The (110) surface of MgFeRhPt (space group F-43m) (6.4 Å film) was studied in HISS (remark: doubtful: it includes the strain energy of another functional's geometry), where its γ_surf equals 1.74 J m-2.

Within HSE06 hybrid DFT, a (110) slab of Hf5MnFe4 (space group #123) (6.6 Å film) (remark: doubtful: it includes the strain energy of another functional's geometry) is found to have a γ_surf of 1.47 J m-2.

A (100) slab of Ba2TaS2Se2 (space group #139) (9.5 Å film) was studied in HSEsol (remark: doubtful: it includes the strain energy of another functional's geometry), where its γ_surf equals 0.55 J m-2.

A (100) slab of Li2BaGeO4 (space group #121) (10.8 Å film) was studied in HSE06 hybrid DFT, where its γ_surf equals 0.76 J m-2.

Within r2SCAN meta-GGA, a (001) slab of Y5Ir2 (space group #15) (10.6 Å film) is found to have a γ_surf of 1.26 J m-2.

A (110) slab of Ga2SiSe (space group #122) (10.0 Å film) was studied in PET-OMat-S (machine-learned potential), where its γ_surf equals 0.60 J m-2.

A (100) slab of UCuPO (space group #129) (7.4 Å film) was studied in rVV10, where its γ_surf equals 1.46 J m-2.

A (100) slab of TaIrZn2 (space group #119) (4.2 Å film) was studied in vdW-DF-C09 (remark: doubtful: it includes the strain energy of another functional's geometry), where its γ_surf equals 2.63 J m-2.